Simulation summary

rev-vdW-DF2 run on H/Si(110) at 1 ML coverage (one H atop each surface Si), band of the rock of CH3 bonded to Si (the highest in wavenumber of 3 such; 3 modes per cell) at the reacting site after the step Si-H* + SiMe3(NMe2) → Si-SiMe3* + HNMe2, supercell cross-section 1.3 nm² (remark: the product may have lower forms) finished: harmonic wavenumber (intensity-weighted mean) = 832 cm-1
RPBE at r²SCAN's lattice run on 4H-SiC (P63mc), O on C's site next to O on C's site, 4H polytype, charge 0, C1 symmetry, local vibrational mode: the 2nd highest of 2, in a phonon gap (remark: its lab check passed, but had no case like this) finished: harmonic wavenumber = 658 cm-1
GGA-PBEsol run on hydroxylated α-Al2O3(0001) (15.3 bridging OH/nm²), band of the bend of OH bonded to two Al (the highest in wavenumber of 3 such; one mode per cell) at the reacting site after the step O-H* + SiMe3Cl → O-SiMe3* + HCl, supercell cross-section 1.4 nm² (remark: such values missed their lab check in r2SCAN+rVV10; the product may have lower forms) finished: harmonic wavenumber = 1041 cm-1
r²SCAN run on zinc-blende ZnS, complex of H in an interstitial position and Na incorporated on the Zn sublattice (H_i–Na_Zn), charge 0, C3v symmetry, local vibrational mode: the 4th highest of 8, mostly of atoms other than the defect's H and Na (remark: may lie within the host's longitudinal optical band) finished: harmonic wavenumber = 363 cm-1
RPBE at r²SCAN's lattice run on α-quartz SiO2, complex of a native O interstitial and P incorporated on the Si sublattice (O_i–P_Si), charge +1, C1 symmetry, local vibrational mode: the 2nd highest of 2, shared by the defect's P and O, in a phonon gap (remark: its lab check passed, but had no case like this) finished: harmonic wavenumber = 883 cm-1
r²SCAN+rVV10 run on saturated AlN(10-10) with one Al–NH2 bond per topmost Al and one N–H bond per topmost N, gain peak (mostly the symmetric N-H stretch of weakly hydrogen-bonded NH2 bonded to Al) in the infrared difference spectrum (after less before, reacting groups only, field normal to the surface, 20 cm-1 line width) of the step N-H* + Hf(NMe2)4 → N-Hf(NMe2)3* + HNMe2, supercell cross-section 0.9 nm² (remark: noisy force constants; the product may have lower forms) finished: harmonic wavenumber = 3479 cm-1
rev-vdW-DF2 run on hydroxylated monoclinic HfO2(-111), with 2.3 terminal OH and 2.3 bridging OH per nm², band of the antisymmetric C-F stretch of CF bonded to C and two F (mixed with the skeletal bend at C bonded to C and three F; the higher in wavenumber of 2 such; one mode per cell) at the reacting site after the step OH* + CF3COOH → O2CCF3* + H2O, 1.3 nm² cell (remark: such values missed their lab check in r2SCAN+rVV10; the product may have lower forms) finished: harmonic wavenumber = 1171 cm-1
r²SCAN run on β-Si3N4 (P63/m), complex of Mg incorporated on the Si sublattice and C incorporated on the Si sublattice (MgSi–CSi), charge 0, C1 symmetry, local vibrational mode: the 4th highest of 4 found about its light atoms, mostly of atoms other than the defect's C, in a phonon gap (remark: its lab check passed, but had no case like this; further local modes may be missing; may lie within the host's longitudinal optical band) finished: harmonic wavenumber = 769 cm-1, harmonic wavenumber (¹³C in place of ¹²C at the defect's C) = 768 cm-1
HSE06 at r²SCAN's lattice run on baddeleyite (ZrO2), N in an interstitial position (N_i), charge +3, C1 symmetry, local vibrational mode: the highest of 3, mainly a stretch of O-N (remark: its lab check passed, but had no case like this) finished: harmonic wavenumber = 1412 cm-1
r²SCAN+rVV10 run on clean Ru(0001) surface, band of the antisymmetric deformation of CH3 bonded to C (2 modes per cell) at the reacting site after the step EtSH → SEt* + H* (EtSH dissociates at a bond to H), supercell cross-section 1.0 nm² (remark: such values missed their lab check in r2SCAN+rVV10; the product may have lower forms) finished: harmonic wavenumber (intensity-weighted mean) = 1479 cm-1, harmonic wavenumber with D in place of H = 1069 cm-1
r²SCAN run on diamond-cubic Ge, complex of H in an interstitial position and a lattice vacancy (H_i–V_Ge), at the measured lattice, charge -3, C3v symmetry, local vibrational mode: the highest of 2, mainly a stretch of Ge-H (remark: the cell may be too small) finished: harmonic wavenumber = 2017 cm-1, harmonic wavenumber (64-site cell, one k-point) = 1923 cm-1, harmonic wavenumber (D in place of the defect's H) = 1435 cm-1
ωB97X-D3(BJ) run on gaseous HfBr3, name: hafnium tribromide finished: harmonic wavenumber (mode 1 of 6 in ascending order) = 40 cm-1, harmonic wavenumber (mode 2 of 6 in ascending order) = 55 cm-1, harmonic wavenumber (mode 3 of 6 in ascending order) = 55 cm-1, harmonic wavenumber (mode 4 of 6 in ascending order) = 233 cm-1, harmonic wavenumber (mode 5 of 6 in ascending order) = 284 cm-1, harmonic wavenumber (mode 6 of 6 in ascending order) = 284 cm-1
r²SCAN run on β-Ga2O3 (C2/m), complex of Cl incorporated on the O sublattice and Be incorporated on the Ga sublattice (ClO–BeGa), charge 0, at a 4-fold site of Ga and a 3-fold site of O, Cs symmetry, local vibrational mode: the highest of 2 (remark: its lab check passed, but had no case like this) finished: harmonic wavenumber = 866 cm-1
r²SCAN run on InGaZnO4 (P2/m), complex of the O vacancy and Al incorporated on the Ga sublattice (VO–AlGa), Ga and Zn ordered in rows, charge +2, C1 symmetry, local vibrational mode: the 2nd highest of 4 (remark: its lab check passed, but had no case like this; the structure may be metastable in r2SCAN) finished: harmonic wavenumber = 779 cm-1
RPBE at r²SCAN's lattice run on wurtzite GaN, complex of H in an interstitial position and Be incorporated on the Ga sublattice (H_i–Be_Ga), charge 0, C3v symmetry, local vibrational mode: the 2nd highest of 5, shared by the defect's H and Be, 2-fold degenerate finished: harmonic wavenumber = 836 cm-1
r²SCAN+rVV10 run on clean Cu(111) surface, gain peak (mostly the N-H stretch of NH bonded to C and two Cu) in the infrared difference spectrum (after less before, reacting groups only, field normal to the surface, 20 cm-1 line width) of the step aniline → NHPh* + H* (aniline dissociates at a bond to H), supercell cross-section 0.9 nm² (remark: such values missed their lab check in r2SCAN+rVV10; the product may have lower forms) finished: harmonic wavenumber = 3454 cm-1
r²SCAN+rVV10 run on hydroxylated hexagonal La2O3(0001) with 10.0 × 10¹⁴ OH per cm², band of the bend of OH bonded to three La (the 3rd highest in wavenumber of 6 such; one mode per cell), supercell cross-section 1.2 nm² (remark: such values missed their lab check in r2SCAN+rVV10; one of several forms of this termination) finished: harmonic wavenumber = 741 cm-1, harmonic wavenumber with D in place of H = 537 cm-1
ωB97X-D3(BJ) run on gaseous CF2⁺, doublet, cation of: difluorocarbene finished: harmonic wavenumber (mode 1 of 3 in ascending order) = 646 cm-1, harmonic wavenumber (mode 2 of 3 in ascending order) = 1381 cm-1, harmonic wavenumber (mode 3 of 3 in ascending order) = 1698 cm-1
ωB97X-D3(BJ) run on gaseous ZrHF, name: fluorohydridozirconium finished: harmonic wavenumber (mode 1 of 3 in ascending order) = 383 cm-1, harmonic wavenumber (mode 2 of 3 in ascending order) = 650 cm-1, harmonic wavenumber (mode 3 of 3 in ascending order) = 1635 cm-1
RPBE at r²SCAN's lattice run on ordered Hf0.5Zr0.5O2 (Pc), complex of H in an interstitial position and Y incorporated on the Hf sublattice (H_i–Y_Hf), polar orthorhombic phase, Hf and Zr in alternate (001) planes, charge -2, C1 symmetry, local vibrational mode: the 2nd highest of 3 finished: harmonic wavenumber = 1190 cm-1
ωB97X-D3(BJ) run on gaseous Rh(O)H, name: hydridooxorhodium finished: harmonic wavenumber (mode 1 of 3 in ascending order) = 515 cm-1, harmonic wavenumber (mode 2 of 3 in ascending order) = 944 cm-1, harmonic wavenumber (mode 3 of 3 in ascending order) = 2073 cm-1
r²SCAN+rVV10 run on otherwise H-covered Si0.5Ge0.5(001)-2×1, band of the symmetric Si-H stretch of SiH3 bonded to Si (2 modes per cell) at the reacting site after the step Si2H6(g) → SiH3* + SiH3* (at the two atoms of one dimer (bare Si and bare Si)), 2.5 nm² cell (remark: the product may have lower forms) finished: harmonic wavenumber (intensity-weighted mean) = 2194 cm-1, anharmonic wavenumber (Morse estimate) = 2117 cm-1, harmonic wavenumber with D in place of H = 1561 cm-1
r²SCAN+rVV10 run on clean Si0.25Ge0.75(001)-2×1, band of the wag of SiH2 bonded to two Si (mixed with the twist of SiH2 bonded to two Si; one mode per cell) at the reacting site after the step Si2H6(g) → Si2H5* + H* (at the two atoms of one dimer (bare Si and bare Si)), supercell cross-section 2.5 nm² (remark: the product may have lower forms) finished: harmonic wavenumber = 671 cm-1
RPBE run on 2H-WSe2, H in an interstitial position (H_i), 2H polytype, at the measured lattice, charge +1, D3h symmetry, local vibrational mode: the highest of 2, 2-fold degenerate finished: harmonic wavenumber = 1347 cm-1